Crystal  Symmetry  Theory  Cell volume per atom [Å^3/atom]
BiSb7Te12  R3m  PBE+D3(BJ)  31.7